amorphous form of InGaZnO₄, In atom (bonded to 5 O and 1 H; to 6 O without the defect; 2.11 Å from the defect) at an O vacancy holding one H (charge +1; as H on metal; the missing O was bonded to 3 In and 1 Ga; nearest metals Ga at 1.9 Å, In at 2.2 Å, In at 2.4 Å, In at 2.6 Å and Ga at 3.6 Å)
functional: r2SCAN meta-GGA
remark: not checked against measurements; a learned potential made the glass; without the cell's charged background, about 0.2 eV higher per unit of positive charge; with the core hole its sign may differ
initial-state indium 1s core-electron binding energy minus its mean value in the film without defects: -0.05 eV
initial-state ΔBE(In 1s) vs. the same atom without the defect: 0.37 eV

interstitial O near the a-Al₂O₃/a-InGa₃Zn₂O₈ interface, 6.4 Å into the amorphous InGa3Zn2O8 from interface 2, bonded to 1 O at charge +2, bonded to 1 Ga + 2 In + 1 Zn at charge -2
functional: HSE06 hybrid DFT
remark: one site in one model; shallow levels aren't counted; the defect moves or rebonds away from this site
stable charge state at the a-InGa₃Zn₂O₈ VBM: 2 e
charge state of lowest formation energy at the conduction band minimum of amorphous InGa₃Zn₂O₈: -2 e

alpha-Sb₂Te₃, S-on-Te substitution, on the 6c site with 3 Sb neighbours at a mean 3.00 Å
functional: r2SCAN+rVV10 with HSE06 band edges
remark: this method missed its lab check
only thermodynamically stable charge state: 0.00 e

the gas-phase dissociation SiH3(OSiMe3) → SiH3 + OSiMe3
functional: r2SCAN-D4//ωB97X-D3(BJ)
remark: not checked against measurements
bond strength (BDE, 0 K): 5.16 eV

O vacancy decorated with 2 H atoms near the amorphous Al₂O₃/amorphous InGaZnO₄ interface, 0.4 Å into the amorphous Al2O3 from interface 2
functional: HISS
remark: one site in one model; includes a wider rearrangement of the stack; an unsure charge correction; a lower structure may be missing; not checked against measurements
E_bind(2 H) referenced to free atoms, positive for binding, q = +2 for both initial and final states: 5.15 eV
total binding energy with respect to 2 isolated H atoms (positive = stable), Fermi level at the a-InGaZnO₄ conduction band edge: 5.15 eV

gas-phase dissociative electron attachment e⁻ + GaMe2(NHMe) → GaMe(NHMe)⁻ + CH3
functional: ωB97M-V//ωB97X-D3(BJ)
remark: not checked against measurements
0 K thermochemical threshold energy: 2.06 eV

initially bare monoclinic HfO2(-111), after adsorbing 0.8 HBr per nm², 1.31 nm² cell
functional: r2SCAN+rVV10
average Bader charge on added Br atoms coordinated to 1 Hf: -0.70 e
mean bonded Br-Hf interatomic distance, added Br attached to 1 Hf: 2.713 angstrom

Al₅W (P6₃22), Cl interstitial defect
functional: RPBE
remark: not checked against measurements; may not be converged with the cell's size
E_f − E_f,min for Cl sites, Al-rich limit bounded by zero native defect formation energy: 2.02 eV
E_f − E_f,min for Cl sites, W-rich limit bounded by zero native defect formation energy: 1.34 eV
E_f − E_f,min for Cl sites at mid-range chemical potentials: 1.10 eV

H-Si(100) surface (2×1, 1 H on each dimer atom), etch step (*Si)2(*SiH)SiH + I(g) → (*Si)2(*SiH)Si• + HI(g) (I• taking H), 1.18 nm² cell
functional: HSE06-D3(BJ)//r2SCAN+rVV10
remark: this method missed its lab check on barriers; a lower path may exist; its electronic state is in doubt; semilocal DFT tends to lower or remove radicals' barriers; the products lie above the transition state; the saddle covers only part of the step; without the halogen atom's spin-orbit coupling
transition-state energy minus the sum of the isolated reactant energies: -0.55 eV

single gas-phase pair of neutral P and Sr atoms, lowest electronic state found, classical scattering by the repulsive part of the potential, by centre-of-mass energy
functional: scalar-relativistic LDA
remark: not checked against measurements
momentum-transfer cross section at 100 eV: 3.97 Å²
momentum-transfer cross section at 300 eV: 2.32 Å²
momentum-transfer cross section at 1000 eV: 1.10 Å²
momentum-transfer cross section at 3000 eV: 0.519 Å²

perovskite modification of SrTiO₃, (110) film clamped to the lattice of SrNbO3, space group Cc, pseudocubic axes a ≤ b
functional: r2SCAN+rVV10
remark: not checked against measurements; the cell is polar, so this may be a frozen ferroelectric's response; omits the quantum motion that keeps real SrTiO3 non-polar
point-charge polarization with formal ionic charges: 27.1 μC/cm²

surface reaction SiH₂I₂* → SiH₂I* + I* on the Ni-terminated δ-Ni₂Si(100) surface (axes b < a < c)
functional: harmonic transition-state theory on RPBE//rev-vdW-DF2
remark: it probably has a faster way to split
log10 of the probability of reaction per surface impingement from the gas at 300 °C: 0.0

gaseous SiH2MeCl, name: chloro(methyl)silane
functional: CCSD(T)//ωB97X-D3(BJ)
remark: the ion is at best metastable
adiabatic electron affinity EA_ad: -0.61 eV

tetragonal GeO₂, Si-on-Ge substitution
functional: DD-RSH-CAM
maximum stable charge state: 2 e
lowest thermodynamically stable charge state: 0.00 e

interstitial Ru in amorphous In₂O₃, Fermi level at mid-gap
functional: HSE06 on r2SCAN geometries
remark: not checked against measurements; a learned potential made the glass; charge or spin leaves the guest in some cells; an electronic state is unsure
minimum-energy charge state q: 4 e

second transition state in the aqueous cleavage of the Si-O bond of Si(OH)2-O in the ring Si(OH)2O(SiH2O)2 (a cluster model of strained SiO2) by HF2⁻, 3 further explicit waters, etchant at 1 mol/L, associative path; at this point: Si-O breaks and H transfer
functional: B3LYP-D4/C-PCM
Si–O(leaving group) distance: 1.920 angstrom
magnitude of the imaginary vibrational frequency: 139 cm-1